Relaxed structures from a DFT study of the ligand transfer F* + HCOOH → HCOO* + HF, which hands HCOO to a top Zr atom (originally bonded to 6 F) on β-ZrF4(100)

They can include metastable forms and reference structures, such as a clean host or a free molecule. Learned potentials proposed many of the starting structures, and made any amorphous part.

A slab (CF128H2O2Zr32), relaxed in r2SCAN+rVV10 with the first 54 atoms held:
165
Lattice="12.5928 0 0 3.1541 12.1914 0 0 0 30" pbc="T T F"
F 8.293 0.229 6.014
F 3.203 1.425 6
F 3.574 6.325 6.014
F 11.076 7.521 6
F 10.513 4.226 6.604
F 6.764 6.041 6.618
F 5.794 10.322 6.604
F 14.638 12.137 6.618
F 1.495 4.386 6.896
F 9.369 10.482 6.896
F 5.878 0.895 7.079
F 13.751 6.991 7.079
F 4.005 3.724 7.285
F 11.879 9.819 7.285
Zr 4.113 1.719 7.613
Zr 2.83 5.574 7.57
Zr 11.987 7.815 7.613
Zr 10.704 11.67 7.57
F 10.845 2.102 8.087
F 6.126 8.197 8.088
F 8.74 5.354 8.188
F 4.021 11.45 8.188
F 11.486 5.972 8.32
F 6.767 12.068 8.32
F 4.787 5.819 8.4
F 12.66 11.915 8.4
Zr 11.532 0.152 8.48
Zr 10.416 4.125 8.471
Zr 6.812 6.248 8.48
Zr 5.697 10.221 8.471
F 7.436 0.999 9.049
F 2.662 2.151 9
F 2.717 7.094 9.049
F 10.536 8.247 9.001
F 0.376 1.393 9.327
F 5.309 2.244 9.284
F 8.855 3.015 9.265
F 12.305 3.808 9.312
F 6.688 4.335 9.289
F 8.249 7.488 9.327
F 13.182 8.34 9.285
F 4.135 9.111 9.265
F 7.586 9.904 9.312
F 14.561 10.431 9.289
F 2.225 4.56 9.396
F 10.1 10.656 9.396
F 10.72 0.757 10.428
Zr 7.088 2.545 10.386
Zr 1.327 2.974 10.4
F 10.132 5.055 10.414
F 6.001 6.853 10.428
Zr 2.369 8.641 10.386
Zr 9.201 9.069 10.4
F 5.413 11.15 10.414
F 1.834 1.195 11.441
F 14.085 7.045 11.434
F 9.7 7.283 11.448
F 6.211 0.961 11.461
F 8.639 1.644 11.49
F 3.097 3.346 11.497
F 8.026 4.056 11.462
F 13.402 4.641 11.546
F 3.921 7.738 11.486
F 10.958 9.426 11.501
F 3.309 10.151 11.46
F 8.661 10.747 11.533
F 12.279 2.463 11.562
F 5.622 3.472 11.558
F 7.562 8.557 11.561
F 13.498 9.572 11.558
Zr 9.381 5.388 12.347
Zr 4.659 11.489 12.342
F 12.208 0.099 12.361
Zr 10.606 1.463 12.365
F 10.284 3.483 12.392
F 7.494 6.194 12.372
Zr 5.886 7.563 12.368
F 5.573 9.587 12.382
F 12.96 11.782 12.744
F 5.1 5.682 12.76
F 11.39 5.68 12.77
F 6.666 11.782 12.778
F 2.699 5.191 13.147
F 12.472 7.885 13.132
F 10.558 11.258 13.106
F 4.618 1.784 13.189
Zr 4.304 3.816 13.176
Zr 13.406 5.999 13.152
Zr 12.175 9.915 13.18
Zr 8.677 12.07 13.16
F 1.497 0.673 13.945
F 6.907 1.201 14.023
F 9.285 1.772 13.981
F 2.654 2.858 14.027
F 13.075 4.067 14.039
F 8.618 4.324 14.033
F 9.388 6.75 13.965
F 2.178 7.38 13.962
F 4.576 7.893 13.968
F 8.381 10.131 14.031
F 3.899 10.436 14.016
F 11.796 1.875 14.076
F 6.243 3.623 14.064
F 7.09 7.974 14.072
F 10.559 8.928 14.086
F 14.08 9.757 14.082
F 4.827 0.149 15.115
Zr 0.969 2.331 15.128
Zr 7.817 2.7 15.127
F 4.199 4.596 15.116
F 12.737 6.312 15.091
Zr 8.85 8.394 15.142
Zr 3.102 8.835 15.134
F 12.019 10.74 15.106
F 9.611 3.171 16.095
F 4.88 9.251 16.113
F 0.251 0.673 16.205
F 2.633 1.471 16.173
F 6.034 2.175 16.192
F 1.905 3.913 16.239
F 8.037 6.747 16.18
F 3.512 7.022 16.175
F 13.943 8.315 16.233
F 8.255 0.957 16.286
F 10.451 7.535 16.26
F 9.746 10 16.263
F 12.196 3.054 16.475
F 7.446 9.146 16.474
F 15.261 10.365 16.479
F 7.399 4.184 16.552
Zr 4.47 1.086 17.026
Zr 3.359 5.135 17.047
Zr 12.375 7.214 17.04
F 11.499 5.342 17.114
Zr 11.219 11.215 17.075
F 5.412 5.694 17.236
F 6.671 11.458 17.217
F 4.106 3.174 17.337
F 11.94 9.261 17.347
F 13.267 11.588 17.289
F 14.106 6.068 17.424
F 9.329 12.161 17.453
Zr 10.65 3.579 17.909
Zr 7.342 5.726 17.92
Zr 15.235 11.909 17.913
Zr 5.99 9.505 17.962
F 11.106 1.529 18.127
F 9.307 5.341 18.191
F 4.387 10.824 18.252
F 7.149 7.642 18.48
F 4.667 8.244 18.537
F 9.029 2.92 18.701
O 1.01 1.078 18.82
F 4.192 1.176 18.939
F 3.43 5.12 18.924
F 12.181 7.174 18.908
F 11.237 11.249 18.95
F 11.807 3.802 19.409
F 6.844 4.927 19.544
F 6.787 10.107 19.567
F 14.74 11.396 19.661
C 1.084 1.583 19.948
H 2.959 1.786 19.879
O 2.186 2.004 20.462
H 12.808 1.712 20.595

A slab (CF128H2O2Zr32), relaxed in r2SCAN+rVV10 with the first 54 atoms held:
165
Lattice="12.5928 0 0 3.1541 12.1914 0 0 0 30" pbc="T T F"
F 8.293 0.229 6.014
F 3.203 1.425 6
F 3.574 6.325 6.014
F 11.076 7.521 6
F 10.513 4.226 6.604
F 6.764 6.041 6.618
F 5.794 10.322 6.604
F 14.638 12.137 6.618
F 1.495 4.386 6.896
F 9.369 10.482 6.896
F 5.878 0.895 7.079
F 13.751 6.991 7.079
F 4.005 3.724 7.285
F 11.879 9.819 7.285
Zr 4.113 1.719 7.613
Zr 2.83 5.574 7.57
Zr 11.987 7.815 7.613
Zr 10.704 11.67 7.57
F 10.845 2.102 8.087
F 6.126 8.197 8.088
F 8.74 5.354 8.188
F 4.021 11.45 8.188
F 11.486 5.972 8.32
F 6.767 12.068 8.32
F 4.787 5.819 8.4
F 12.66 11.915 8.4
Zr 11.532 0.152 8.48
Zr 10.416 4.125 8.471
Zr 6.812 6.248 8.48
Zr 5.697 10.221 8.471
F 7.436 0.999 9.049
F 2.662 2.151 9
F 2.717 7.094 9.049
F 10.536 8.247 9.001
F 0.376 1.393 9.327
F 5.309 2.244 9.284
F 8.855 3.015 9.265
F 12.305 3.808 9.312
F 6.688 4.335 9.289
F 8.249 7.488 9.327
F 13.182 8.34 9.285
F 4.135 9.111 9.265
F 7.586 9.904 9.312
F 14.561 10.431 9.289
F 2.225 4.56 9.396
F 10.1 10.656 9.396
F 10.72 0.757 10.428
Zr 7.088 2.545 10.386
Zr 1.327 2.974 10.4
F 10.132 5.055 10.414
F 6.001 6.853 10.428
Zr 2.369 8.641 10.386
Zr 9.201 9.069 10.4
F 5.413 11.15 10.414
F 6.201 0.958 11.446
F 14.088 7.045 11.439
F 9.711 7.286 11.443
F 1.832 1.194 11.461
F 8.64 1.645 11.49
F 3.097 3.339 11.488
F 8.028 4.057 11.456
F 13.393 4.638 11.544
F 3.919 7.738 11.487
F 10.955 9.438 11.504
F 13.491 9.577 11.541
F 3.309 10.151 11.463
F 8.663 10.748 11.533
F 12.284 2.458 11.57
F 5.622 3.468 11.562
F 7.57 8.552 11.565
Zr 9.382 5.392 12.338
Zr 4.663 11.486 12.348
F 12.211 0.094 12.372
Zr 10.61 1.464 12.369
F 10.291 3.485 12.388
F 7.495 6.195 12.364
Zr 5.886 7.559 12.366
F 5.578 9.581 12.364
F 12.958 11.783 12.737
F 5.092 5.681 12.752
F 11.388 5.678 12.772
F 6.663 11.78 12.802
F 2.693 5.185 13.123
F 12.476 7.882 13.121
F 10.559 11.264 13.134
F 4.601 1.785 13.19
Zr 4.292 3.813 13.173
Zr 13.4 5.99 13.155
Zr 12.181 9.913 13.17
Zr 8.684 12.08 13.158
F 6.919 1.264 13.95
F 1.478 0.641 14.002
F 9.305 1.787 13.977
F 2.629 2.849 14.025
F 8.609 4.342 14.008
F 9.388 6.761 13.957
F 2.169 7.35 13.988
F 4.574 7.886 13.972
F 14.096 9.74 14.043
F 8.374 10.118 14.007
F 3.938 10.41 14.015
F 11.811 1.847 14.105
F 6.22 3.659 14.068
F 13.083 4.068 14.063
F 7.081 7.963 14.075
F 10.573 8.928 14.088
F 4.921 0.15 15.115
Zr 7.818 2.727 15.106
F 4.157 4.598 15.11
F 12.7 6.321 15.09
Zr 8.851 8.406 15.126
Zr 3.1 8.832 15.128
F 12.047 10.737 15.097
Zr 0.968 2.313 15.164
F 9.591 3.216 16.072
F 8.234 0.968 16.216
F 2.685 1.481 16.179
F 6.048 2.213 16.185
F 8.055 6.77 16.189
F 3.492 7.028 16.197
F 13.941 8.33 16.233
F 4.866 9.177 16.183
F 9.74 10.024 16.233
F 1.898 3.871 16.284
F 10.442 7.552 16.27
F 0.321 0.719 16.426
F 12.155 3.104 16.44
F 2.696 10.418 16.367
F 7.378 4.221 16.517
F 7.448 9.158 16.462
Zr 3.348 5.135 17.047
Zr 12.369 7.229 17.022
Zr 11.219 11.236 17.035
Zr 4.516 1.127 17.054
F 11.479 5.389 17.194
F 5.399 5.716 17.169
F 6.761 11.453 17.155
F 13.246 11.73 17.209
F 11.934 9.283 17.297
F 4.128 3.225 17.392
F 14.081 6.052 17.388
F 9.389 12.179 17.461
Zr 10.639 3.556 17.925
Zr 7.307 5.741 17.89
Zr 6.026 9.624 17.942
Zr 15.161 11.825 17.985
F 4.507 11.061 18.131
F 11.249 1.565 18.176
F 9.247 5.296 18.207
F 6.976 7.661 18.419
F 9.004 2.806 18.599
F 4.587 8.541 18.77
F 4.291 1.126 18.917
F 3.478 5.334 18.914
F 12.352 7.32 18.916
O 14.443 9.993 18.874
F 11.334 11.225 18.92
F 11.596 3.962 19.501
F 6.783 4.974 19.521
F 6.941 10.126 19.508
H 3.335 8.402 19.715
F 15.509 12.179 19.811
C 14.256 9.263 19.856
O 2.504 8.389 20.272
H 13.327 9.309 20.426

A slab (CF128H2O2Zr32), relaxed in r2SCAN+rVV10 with the first 54 atoms held:
165
Lattice="12.5928 0 0 3.1541 12.1914 0 0 0 30" pbc="T T F"
F 8.293 0.229 6.014
F 3.203 1.425 6
F 3.574 6.325 6.014
F 11.076 7.521 6
F 10.513 4.226 6.604
F 6.764 6.041 6.618
F 5.794 10.322 6.604
F 14.638 12.137 6.618
F 1.495 4.386 6.896
F 9.369 10.482 6.896
F 5.878 0.895 7.079
F 13.751 6.991 7.079
F 4.005 3.724 7.285
F 11.879 9.819 7.285
Zr 4.113 1.719 7.613
Zr 2.83 5.574 7.57
Zr 11.987 7.815 7.613
Zr 10.704 11.67 7.57
F 10.845 2.102 8.087
F 6.126 8.197 8.088
F 8.74 5.354 8.188
F 4.021 11.45 8.188
F 11.486 5.972 8.32
F 6.767 12.068 8.32
F 4.787 5.819 8.4
F 12.66 11.915 8.4
Zr 11.532 0.152 8.48
Zr 10.416 4.125 8.471
Zr 6.812 6.248 8.48
Zr 5.697 10.221 8.471
F 7.436 0.999 9.049
F 2.662 2.151 9
F 2.717 7.094 9.049
F 10.536 8.247 9.001
F 0.376 1.393 9.327
F 5.309 2.244 9.284
F 8.855 3.015 9.265
F 12.305 3.808 9.312
F 6.688 4.335 9.289
F 8.249 7.488 9.327
F 13.182 8.34 9.285
F 4.135 9.111 9.265
F 7.586 9.904 9.312
F 14.561 10.431 9.289
F 2.225 4.56 9.396
F 10.1 10.656 9.396
F 10.72 0.757 10.428
Zr 7.088 2.545 10.386
Zr 1.327 2.974 10.4
F 10.132 5.055 10.414
F 6.001 6.853 10.428
Zr 2.369 8.641 10.386
Zr 9.201 9.069 10.4
F 5.413 11.15 10.414
F 1.832 1.194 11.439
F 14.085 7.047 11.433
F 9.699 7.284 11.449
F 6.217 0.961 11.462
F 8.641 1.646 11.491
F 3.094 3.344 11.5
F 8.027 4.055 11.461
F 13.398 4.644 11.54
F 3.921 7.738 11.486
F 10.96 9.428 11.502
F 3.309 10.152 11.46
F 8.665 10.745 11.534
F 12.278 2.463 11.561
F 5.623 3.476 11.558
F 7.56 8.559 11.561
F 13.497 9.572 11.559
Zr 9.38 5.386 12.348
Zr 4.659 11.49 12.342
F 12.206 0.098 12.364
Zr 10.605 1.463 12.366
F 10.285 3.485 12.395
F 7.495 6.194 12.368
Zr 5.887 7.564 12.366
F 5.57 9.587 12.384
F 12.959 11.782 12.749
F 5.102 5.684 12.758
F 11.389 5.682 12.77
F 6.666 11.781 12.773
F 2.698 5.189 13.139
Zr 13.406 5.998 13.149
F 12.477 7.885 13.137
F 10.558 11.256 13.117
F 4.618 1.786 13.176
Zr 4.307 3.818 13.176
Zr 12.174 9.914 13.182
Zr 8.676 12.071 13.163
F 1.5 0.68 13.941
F 6.909 1.202 14.027
F 9.285 1.773 13.987
F 2.669 2.86 14.041
F 13.079 4.062 14.026
F 8.61 4.319 14.033
F 9.384 6.744 13.965
F 2.181 7.374 13.964
F 4.575 7.893 13.969
F 8.378 10.127 14.03
F 3.899 10.44 14.02
F 11.796 1.881 14.072
F 6.236 3.618 14.076
F 7.086 7.968 14.071
F 10.558 8.923 14.082
F 14.085 9.758 14.079
F 4.824 0.156 15.101
Zr 0.971 2.338 15.126
Zr 7.815 2.696 15.137
F 4.201 4.623 15.109
F 12.739 6.302 15.09
Zr 8.847 8.39 15.139
Zr 3.102 8.832 15.129
F 12.024 10.729 15.117
F 9.608 3.175 16.101
F 4.878 9.261 16.111
F 0.214 0.647 16.164
F 2.598 1.476 16.195
F 6.055 2.169 16.214
F 1.898 3.936 16.221
F 8.035 6.749 16.184
F 3.515 7.035 16.186
F 10.452 7.519 16.249
F 13.933 8.32 16.223
F 8.281 0.942 16.294
F 9.745 9.98 16.259
F 12.202 3.045 16.475
F 7.446 9.14 16.474
F 15.265 10.354 16.491
F 7.397 4.195 16.554
Zr 4.459 1.091 17.04
Zr 3.356 5.138 17.044
Zr 12.372 7.212 17.035
F 11.51 5.333 17.118
Zr 11.202 11.204 17.078
F 6.652 11.449 17.176
F 4.102 3.186 17.312
F 5.406 5.7 17.257
F 13.267 11.519 17.344
F 14.107 6.08 17.426
F 11.922 9.246 17.354
F 9.328 12.138 17.423
Zr 10.646 3.584 17.911
Zr 7.342 5.732 17.923
Zr 15.229 11.93 17.865
Zr 5.987 9.533 17.955
F 11.034 1.51 18.051
F 9.313 5.359 18.184
F 4.392 10.908 18.251
F 7.104 7.651 18.478
F 4.623 8.329 18.56
O 0.908 1.236 18.727
F 9.026 2.949 18.723
F 4.219 1.137 18.912
F 3.411 5.113 18.925
F 12.176 7.167 18.905
F 11.214 11.236 18.955
F 11.825 3.741 19.399
F 6.871 4.942 19.558
F 6.786 10.135 19.556
F 14.816 11.53 19.715
C 1.147 1.601 19.884
H 1.875 2.39 20.078
H 12.55 0.408 20.715
O 0.602 1.119 20.951

A slab (CF127HO2Zr32), relaxed in r2SCAN+rVV10 with the first 54 atoms held:
163
Lattice="12.5928 0 0 3.1541 12.1914 0 0 0 30" pbc="T T F"
F 8.293 0.229 6.013
F 3.203 1.425 6
F 3.574 6.325 6.014
F 11.076 7.521 6
F 10.513 4.226 6.604
F 6.764 6.041 6.618
F 5.794 10.322 6.604
F 14.638 12.137 6.618
F 1.495 4.386 6.896
F 9.369 10.482 6.896
F 5.878 0.895 7.079
F 13.751 6.991 7.079
F 4.005 3.724 7.285
F 11.879 9.819 7.285
Zr 4.113 1.719 7.613
Zr 2.83 5.574 7.57
Zr 11.987 7.815 7.613
Zr 10.704 11.67 7.57
F 10.845 2.102 8.087
F 6.126 8.197 8.088
F 8.74 5.354 8.188
F 4.021 11.45 8.188
F 11.486 5.972 8.32
F 6.767 12.068 8.32
F 4.787 5.819 8.4
F 12.66 11.915 8.4
Zr 11.532 0.152 8.48
Zr 10.416 4.125 8.471
Zr 6.812 6.248 8.48
Zr 5.697 10.221 8.471
F 7.436 0.999 9.049
F 2.662 2.151 9
F 2.717 7.094 9.049
F 10.536 8.247 9.001
F 0.376 1.393 9.327
F 5.309 2.244 9.284
F 8.855 3.015 9.265
F 12.305 3.808 9.312
F 6.688 4.335 9.289
F 8.249 7.488 9.327
F 13.182 8.34 9.285
F 4.135 9.111 9.265
F 7.586 9.904 9.312
F 14.561 10.431 9.289
F 2.225 4.56 9.396
F 10.1 10.656 9.396
F 10.72 0.757 10.428
Zr 7.088 2.545 10.386
Zr 1.327 2.974 10.4
F 10.132 5.055 10.414
F 6.001 6.853 10.428
Zr 2.369 8.641 10.386
Zr 9.201 9.069 10.4
F 5.413 11.15 10.414
F 6.203 0.954 11.436
F 1.831 1.192 11.448
F 14.083 7.048 11.439
F 9.706 7.288 11.447
F 8.639 1.644 11.491
F 3.093 3.339 11.494
F 8.029 4.055 11.461
F 13.389 4.642 11.54
F 3.921 7.741 11.49
F 10.961 9.437 11.503
F 3.31 10.152 11.46
F 8.671 10.74 11.536
F 12.282 2.459 11.566
F 5.623 3.473 11.558
F 7.563 8.556 11.565
F 13.496 9.572 11.555
Zr 9.382 5.392 12.343
Zr 4.663 11.486 12.345
F 12.211 0.097 12.367
Zr 10.607 1.465 12.367
F 10.29 3.487 12.386
F 7.494 6.194 12.364
Zr 5.889 7.56 12.367
F 5.572 9.583 12.388
F 5.089 5.686 12.745
F 12.961 11.782 12.747
F 11.386 5.683 12.773
F 6.669 11.78 12.778
F 2.688 5.176 13.124
F 12.48 7.882 13.148
F 10.561 11.269 13.137
F 4.604 1.789 13.166
Zr 4.3 3.818 13.174
Zr 13.4 5.987 13.155
Zr 12.177 9.912 13.178
Zr 8.684 12.084 13.154
F 6.916 1.273 13.942
F 1.506 0.658 13.965
F 9.307 1.793 13.984
F 2.658 2.847 14.047
F 13.079 4.048 14.04
F 8.619 4.34 14.021
F 9.381 6.761 13.964
F 2.188 7.35 13.966
F 4.581 7.882 13.98
F 8.365 10.127 14.024
F 3.902 10.427 14.021
F 11.807 1.86 14.084
F 6.221 3.663 14.07
F 7.083 7.952 14.085
F 10.553 8.937 14.074
F 14.096 9.743 14.066
F 4.896 0.171 15.095
Zr 0.974 2.311 15.137
Zr 7.818 2.726 15.116
F 4.158 4.62 15.105
F 12.729 6.284 15.093
Zr 8.844 8.409 15.14
Zr 3.103 8.814 15.12
F 12.045 10.728 15.106
F 9.579 3.196 16.125
F 4.862 9.271 16.13
F 0.25 0.667 16.243
F 8.214 0.953 16.199
F 2.624 1.475 16.215
F 6.045 2.203 16.185
F 8.104 6.759 16.235
F 3.502 7.041 16.211
F 10.47 7.57 16.25
F 13.926 8.293 16.199
F 1.872 3.894 16.26
F 9.744 10.009 16.252
F 12.154 3.033 16.481
F 7.357 4.222 16.515
F 7.438 9.13 16.479
F 15.232 10.328 16.487
Zr 4.497 1.117 17.043
Zr 3.337 5.133 17.05
Zr 12.364 7.216 17.039
Zr 11.214 11.238 17.045
F 11.446 5.364 17.15
F 6.741 11.453 17.111
F 5.389 5.702 17.189
F 13.262 11.824 17.18
F 4.107 3.209 17.345
F 11.979 9.305 17.324
F 14.077 6.053 17.421
F 9.372 12.165 17.446
Zr 7.295 5.732 17.906
Zr 15.173 11.825 17.897
Zr 10.705 3.519 17.956
Zr 5.987 9.639 17.957
F 9.21 5.128 18.235
F 4.515 11.248 18.192
F 6.91 7.64 18.437
F 11.642 1.541 18.455
F 9.212 2.531 18.623
F 4.484 8.674 18.652
F 4.279 1.119 18.904
F 3.459 5.228 18.918
F 12.217 7.25 18.912
F 11.357 11.294 18.915
F 11.607 4.048 19.521
F 6.778 4.904 19.506
F 6.951 10.148 19.488
O 14.709 10.857 19.493
C 15.04 10.146 20.605
H 14.323 9.332 20.784
O 3.394 10.406 21.276

A slab (CF128H2O2Zr32), relaxed in r2SCAN+rVV10 with the first 54 atoms held:
165
Lattice="12.5928 0 0 3.1541 12.1914 0 0 0 30" pbc="T T F"
F 8.293 0.229 6.014
F 3.203 1.425 6
F 3.574 6.325 6.014
F 11.076 7.521 6
F 10.513 4.226 6.604
F 6.764 6.041 6.618
F 5.794 10.322 6.604
F 14.638 12.137 6.618
F 1.495 4.386 6.896
F 9.369 10.482 6.896
F 5.878 0.895 7.079
F 13.751 6.991 7.079
F 4.005 3.724 7.285
F 11.879 9.819 7.285
Zr 4.113 1.719 7.613
Zr 2.83 5.574 7.57
Zr 11.987 7.815 7.613
Zr 10.704 11.67 7.57
F 10.845 2.102 8.087
F 6.126 8.197 8.088
F 8.74 5.354 8.188
F 4.021 11.45 8.188
F 11.486 5.972 8.32
F 6.767 12.068 8.32
F 4.787 5.819 8.4
F 12.66 11.915 8.4
Zr 11.532 0.152 8.48
Zr 10.416 4.125 8.471
Zr 6.812 6.248 8.48
Zr 5.697 10.221 8.471
F 7.436 0.999 9.049
F 2.662 2.151 9
F 2.717 7.094 9.049
F 10.536 8.247 9.001
F 0.376 1.393 9.327
F 5.309 2.244 9.284
F 8.855 3.015 9.265
F 12.305 3.808 9.312
F 6.688 4.335 9.289
F 8.249 7.488 9.327
F 13.182 8.34 9.285
F 4.135 9.111 9.265
F 7.586 9.904 9.312
F 14.561 10.431 9.289
F 2.225 4.56 9.396
F 10.1 10.656 9.396
F 10.72 0.757 10.428
Zr 7.088 2.545 10.386
Zr 1.327 2.974 10.4
F 10.132 5.055 10.414
F 6.001 6.853 10.428
Zr 2.369 8.641 10.386
Zr 9.201 9.069 10.4
F 5.413 11.15 10.414
F 1.831 1.194 11.44
F 14.086 7.047 11.437
F 9.7 7.283 11.449
F 6.214 0.959 11.454
F 8.64 1.646 11.496
F 3.093 3.342 11.503
F 8.027 4.055 11.464
F 13.399 4.643 11.542
F 3.921 7.739 11.485
F 10.961 9.426 11.497
F 3.309 10.152 11.46
F 8.663 10.744 11.531
F 12.277 2.464 11.56
F 5.623 3.476 11.557
F 7.561 8.557 11.561
F 13.498 9.575 11.557
Zr 9.381 5.387 12.347
Zr 4.66 11.489 12.343
F 12.208 0.099 12.364
Zr 10.607 1.464 12.367
F 10.284 3.485 12.394
F 7.494 6.193 12.372
Zr 5.886 7.564 12.366
F 5.572 9.588 12.385
F 5.1 5.683 12.754
F 11.39 5.68 12.771
F 6.668 11.783 12.768
F 12.96 11.785 12.752
F 2.698 5.187 13.141
F 12.477 7.884 13.137
F 10.558 11.259 13.105
F 4.621 1.788 13.172
Zr 4.306 3.818 13.177
Zr 13.406 5.996 13.153
Zr 12.174 9.913 13.177
Zr 8.678 12.072 13.157
F 1.508 0.676 13.944
F 6.916 1.21 14.011
F 9.296 1.783 13.998
F 13.086 4.062 14.035
F 8.621 4.322 14.042
F 9.384 6.746 13.964
F 2.177 7.371 13.972
F 4.572 7.891 13.968
F 8.376 10.132 14.029
F 3.899 10.439 14.02
F 11.802 1.88 14.071
F 2.676 2.854 14.056
F 6.24 3.627 14.07
F 7.085 7.972 14.071
F 10.552 8.924 14.072
F 14.084 9.758 14.081
F 4.832 0.163 15.096
Zr 0.972 2.327 15.133
Zr 7.813 2.701 15.13
F 4.202 4.625 15.109
F 12.729 6.305 15.092
Zr 8.848 8.394 15.137
Zr 3.103 8.835 15.134
F 12.011 10.727 15.1
F 9.597 3.185 16.142
F 4.891 9.255 16.103
F 0.23 0.659 16.179
F 2.6 1.474 16.219
F 6.051 2.174 16.196
F 1.9 3.924 16.237
F 8.034 6.746 16.176
F 3.512 7.037 16.189
F 10.45 7.524 16.25
F 13.929 8.323 16.224
F 8.267 0.957 16.286
F 9.745 9.991 16.254
F 12.199 3.047 16.476
F 7.452 9.134 16.477
F 2.693 10.343 16.507
F 7.388 4.188 16.561
Zr 4.47 1.092 17.032
Zr 3.356 5.138 17.045
Zr 12.371 7.217 17.036
F 11.509 5.333 17.124
Zr 11.213 11.211 17.069
F 6.685 11.444 17.157
F 13.265 11.536 17.248
F 4.117 3.191 17.314
F 5.404 5.709 17.257
F 14.103 6.078 17.422
F 11.919 9.25 17.357
F 9.336 12.153 17.437
Zr 10.658 3.576 17.914
Zr 7.34 5.739 17.917
Zr 5.987 9.541 17.948
Zr 15.213 11.913 17.897
F 10.987 1.506 18.033
F 9.311 5.35 18.165
F 4.431 10.938 18.236
F 7.106 7.654 18.48
F 4.624 8.338 18.552
O 0.765 1.241 18.837
F 9.096 2.982 18.842
F 4.171 1.134 18.903
F 3.4 5.115 18.924
F 12.176 7.163 18.907
F 11.254 11.267 18.944
F 11.936 3.785 19.365
F 6.875 4.925 19.542
F 6.779 10.163 19.551
F 14.719 11.307 19.613
C 1.435 1.423 19.859
H 13.377 3.161 20.073
H 2.069 0.652 20.302
O 1.45 2.551 20.482

A slab (CF128H2O2Zr32), relaxed in r2SCAN+rVV10 with the first 54 atoms held:
165
Lattice="12.5928 0 0 3.1541 12.1914 0 0 0 30" pbc="T T F"
F 8.293 0.229 6.014
F 3.203 1.425 6
F 3.574 6.325 6.014
F 11.076 7.521 6
F 10.513 4.226 6.604
F 6.764 6.041 6.618
F 5.794 10.322 6.604
F 14.638 12.137 6.618
F 1.495 4.386 6.896
F 9.369 10.482 6.896
F 5.878 0.895 7.079
F 13.751 6.991 7.079
F 4.005 3.724 7.285
F 11.879 9.819 7.285
Zr 4.113 1.719 7.613
Zr 2.83 5.574 7.57
Zr 11.987 7.815 7.613
Zr 10.704 11.67 7.57
F 10.845 2.102 8.087
F 6.126 8.197 8.088
F 8.74 5.354 8.188
F 4.021 11.45 8.188
F 11.486 5.972 8.32
F 6.767 12.068 8.32
F 4.787 5.819 8.4
F 12.66 11.915 8.4
Zr 11.532 0.152 8.48
Zr 10.416 4.125 8.471
Zr 6.812 6.248 8.48
Zr 5.697 10.221 8.471
F 7.436 0.999 9.049
F 2.662 2.151 9
F 2.717 7.094 9.049
F 10.536 8.247 9.001
F 0.376 1.393 9.327
F 5.309 2.244 9.284
F 8.855 3.015 9.265
F 12.305 3.808 9.312
F 6.688 4.335 9.289
F 8.249 7.488 9.327
F 13.182 8.34 9.285
F 4.135 9.111 9.265
F 7.586 9.904 9.312
F 14.561 10.431 9.289
F 2.225 4.56 9.396
F 10.1 10.656 9.396
F 10.72 0.757 10.428
Zr 7.088 2.545 10.386
Zr 1.327 2.974 10.4
F 10.132 5.055 10.414
F 6.001 6.853 10.428
Zr 2.369 8.641 10.386
Zr 9.201 9.069 10.4
F 5.413 11.15 10.414
F 1.832 1.194 11.439
F 14.084 7.047 11.433
F 9.699 7.284 11.449
F 6.216 0.961 11.461
F 8.641 1.646 11.491
F 3.094 3.344 11.5
F 8.027 4.055 11.461
F 13.398 4.644 11.539
F 3.92 7.737 11.486
F 10.96 9.428 11.502
F 3.309 10.152 11.46
F 8.665 10.744 11.535
F 12.278 2.463 11.561
F 5.623 3.476 11.558
F 7.561 8.558 11.561
F 13.497 9.572 11.56
Zr 9.38 5.385 12.348
Zr 4.659 11.49 12.342
F 12.206 0.098 12.364
Zr 10.605 1.463 12.366
F 10.285 3.484 12.394
F 7.494 6.194 12.368
Zr 5.886 7.564 12.365
F 5.57 9.587 12.384
F 12.959 11.782 12.749
F 5.101 5.683 12.757
F 11.389 5.682 12.77
F 6.666 11.781 12.773
F 2.697 5.188 13.139
Zr 13.406 5.997 13.148
F 12.476 7.884 13.14
F 10.558 11.257 13.118
F 4.618 1.786 13.175
Zr 4.308 3.818 13.176
Zr 12.173 9.913 13.182
Zr 8.676 12.071 13.163
F 1.502 0.681 13.941
F 6.909 1.204 14.025
F 9.287 1.773 13.988
F 2.669 2.86 14.042
F 13.08 4.061 14.025
F 8.613 4.319 14.034
F 9.382 6.745 13.964
F 2.18 7.374 13.961
F 4.574 7.892 13.968
F 8.375 10.128 14.032
F 3.899 10.44 14.019
F 11.797 1.882 14.072
F 6.236 3.619 14.077
F 7.084 7.967 14.072
F 10.554 8.925 14.08
F 14.085 9.758 14.079
F 4.827 0.159 15.101
Zr 0.972 2.339 15.126
Zr 7.817 2.695 15.138
F 4.201 4.623 15.109
F 12.741 6.3 15.091
Zr 8.845 8.39 15.139
Zr 3.102 8.832 15.127
F 12.023 10.726 15.118
F 9.605 3.172 16.109
F 4.877 9.258 16.111
F 0.214 0.646 16.159
F 2.599 1.475 16.195
F 6.056 2.171 16.216
F 1.898 3.936 16.221
F 8.039 6.748 16.185
F 3.512 7.035 16.184
F 10.454 7.52 16.246
F 13.932 8.318 16.222
F 8.279 0.939 16.293
F 9.742 9.981 16.261
F 12.202 3.044 16.477
F 7.443 9.137 16.476
F 15.264 10.353 16.489
F 7.398 4.193 16.555
Zr 4.46 1.093 17.04
Zr 3.357 5.139 17.044
Zr 12.372 7.211 17.036
F 11.507 5.333 17.119
Zr 11.2 11.202 17.079
F 5.408 5.703 17.247
F 6.664 11.448 17.174
F 4.103 3.189 17.313
F 13.265 11.517 17.343
F 14.107 6.078 17.428
F 11.922 9.245 17.355
F 9.328 12.141 17.428
Zr 10.65 3.583 17.918
Zr 7.34 5.732 17.922
Zr 15.226 11.93 17.859
Zr 5.985 9.536 17.955
F 11.032 1.506 18.054
F 9.31 5.356 18.19
F 4.401 10.921 18.235
F 7.094 7.649 18.477
F 4.613 8.342 18.562
O 0.905 1.237 18.722
F 9.034 2.948 18.737
F 4.208 1.141 18.911
F 3.425 5.126 18.923
F 12.174 7.165 18.905
F 11.216 11.235 18.956
F 11.829 3.742 19.404
F 6.858 4.937 19.552
F 6.777 10.141 19.559
F 14.84 11.493 19.707
C 1.197 1.543 19.884
H 1.918 2.336 20.086
H 0.075 0.277 20.703
O 0.719 0.987 20.947
